{"formula": "amorphous SiO2 with 4.1 OH per nm²", "case": "tetrakis(dimethylamido)hafnium adsorbed on a full inhibitor layer of acetic acid (bound by AcOH + OH* → C2H3O2* + H2O; 3.4 per nm²), 1.45 nm² cell, gas at 10 Pa", "xc": "transition-state theory on r2SCAN+rVV10", "remark": "not checked against measurements; one patch of a glass that a learned potential made; the slab has a lower form; with estimated vibrations", "log10(equilibrium coverage) of the molecularly adsorbed species at 250 °C, as a fraction of sites and with reactions neglected": -8.9}